Calculated properties

According to r2SCAN ΔSCF on r2SCAN+rVV10 geometries, a surface Cu atom (bonded to 9 Cu, and to N of the adsorbate; 0.1 Å above the adsorbate-free surface's top heavy atom) beside intact adsorbed NH3 on bare Cu(111) (coverage 1.14 per nm²) has a Cu 2p3/2 BE (vs. E$_F$, one-point calibration to experiment) of 932.52 eV, a Cu 2p3/2 binding energy shift relative to the substrate peak of -0.28 eV, a Cu 2p3/2 initial-state shift vs. the substrate line of -0.19 eV and a final-state contribution to the Cu 2p3/2 core-level shift relative to the substrate peak of -0.09 eV.